* a single Mn adatom at an A step (with a square microfacet) of Pd(111): transition-state theory on RPBE with PBEsol's prefactor (remark: the same calculation in r2SCAN+rVV10 missed its lab check on barriers; the slab's magnetism may be an artefact) jump rate per path parallel to the step at its foot, 25 °C 1.4e+06 s⁻¹, jump rate per path parallel to the step at its foot, 100 °C 2.9e+07 s⁻¹, jump rate per path parallel to the step at its foot, 250 °C 8.6e+08 s⁻¹, jump rate per path parallel to the step at its foot, 400 °C 5.7e+09 s⁻¹
* a single Pd adatom at an A step (with a square microfacet) of Re(0001): transition-state theory on RPBE with r2SCAN+rVV10's prefactor (remark: the same calculation in r2SCAN+rVV10 missed its lab check on barriers) jump rate per path parallel to the step at its foot, 25 °C 4.3 s⁻¹, jump rate per path parallel to the step at its foot, 100 °C 1100 s⁻¹, jump rate per path parallel to the step at its foot, 250 °C 610000 s⁻¹, jump rate per path parallel to the step at its foot, 400 °C 2e+07 s⁻¹